Simulation summary

r2SCAN predicts that N at the coincidence interface of Ru(0001) with O-terminated α-quartz SiO2(0001) (one solute atom per 0.82 nm², matched at 13:4 surface cells, rotated by 13.9°, SiO2 strained by -0.9% and -0.9%) (remark: not checked against measurements; an idealized interface, with no sites tried inside the SiO2; the fracture surfaces are metastable; the bare oxygen-rich face may have a lower form) has a free-surface segregation energy from an interstitial site in bulk Ru (negative if bound), solute on the Ru fracture surface of -3.13 eV.
r2SCAN gives O solute at the (11-23)[1-100] symmetrical tilt grain boundary in hcp Ru (1 solute atom per 0.83 nm²) (remark: not checked against measurements; the host has moments that may be an artifact) an interstitial-solute surface segregation energy, bulk Ru reference, as-cleaved solute position (negative for favorable segregation) of -4.27 eV.
r2SCAN predicts that C at the coincidence interface of Ru(0001) with β-Si3N4(0001) (one solute atom per 1.58 nm², matched at 25:3 surface cells, rotated by 30°, Si3N4 strained by 2.6% and 2.6%) (remark: not checked against measurements; an idealized interface, with no sites tried inside the Si3N4) has a free-surface segregation energy from an interstitial site in bulk Ru (negative if bound), solute on the Ru fracture surface of -1.79 eV.
r2SCAN predicts that B at the coincidence interface of Ru(0001) with Si-terminated 3C-SiC(111) (one solute atom per 0.76 nm², matched at 4:3 surface cells, rotated by 30°, SiC strained by 1.4% and 1.4%) (remark: not checked against measurements; an idealized interface, with no sites tried inside the SiC; a lower, rearranged form isn't counted; includes a transfer of charge that parted faces wouldn't have) has an E_seg^FS, interstitial solute from bulk Ru to the SiC fracture surface (negative = bound) of -1.56 eV.
r2SCAN predicts that N-segregated Ru(0001)/TaN(0001) coincidence interface, with TaN in the WC prototype and Ta-terminated (1 solute per 1.01 nm², 16:13 surface unit cell match, twist angle 13.9°, TaN strain 2.2% and 2.2%) (remark: not checked against measurements; an idealized interface, with no sites tried inside the TaN; the host has moments that may be an artifact; the conductor would break within itself first) has a free-surface segregation energy from an interstitial site in bulk Ru (negative if bound), solute on the Ru fracture surface of -3.14 eV.
r²SCAN+rVV10 gives O at the Ru(0001)/bilayer graphene coincidence interface (one solute atom per 0.82 nm², matched at 13:16 surface cells, rotated by 13.9°, graphene strained by -1% and -1%) (remark: not checked against measurements; an idealized interface, with no sites tried inside the graphene) a free-surface segregation energy from an interstitial site in bulk Ru (negative if bound) (solute on the graphene fracture surface) of -0.08 eV.
r2SCAN predicts that H at the Ru/TiN coincidence phase boundary, (0001) plane of Ru against the N-terminated (111) plane of TiN (1 solute per 1.01 nm², 16:13 surface unit cell match, twist angle 13.9°, TiN strain 0.3% and 0.3%) (remark: not checked against measurements; an idealized interface, with no sites tried inside the TiN) has a free-surface segregation energy from an interstitial site in bulk Ru (negative if bound), solute on the Ru fracture surface of -0.95 eV.
r2SCAN gives C at the coincidence-site-lattice interface Ru(0001)/bcc Ta(110) (Γ = 1/0.76 atoms/nm², 6:5 interface supercell, twisted by 19.5°, Ta lattice strained 0.2% and -1.8%) (remark: not checked against measurements; an idealized interface, with no sites tried inside the Ta; the conductor would break within itself first) a free-surface segregation energy from an interstitial site in bulk Ru (negative if bound) (solute on the Ta fracture surface) of -2.96 eV.
r2SCAN gives C at the coincidence interface of Ru(0001) with N-terminated wurtzite AlN(000-1) (one solute atom per 0.76 nm², matched at 4:3 surface cells, rotated by 30°, AlN strained by 0.5% and 0.5%) (remark: not checked against measurements; an idealized interface, with no sites tried inside the AlN; includes a transfer of charge that parted faces wouldn't have) an E_seg^FS, interstitial solute from bulk Ru to the AlN fracture surface (negative = bound) of -2.50 eV.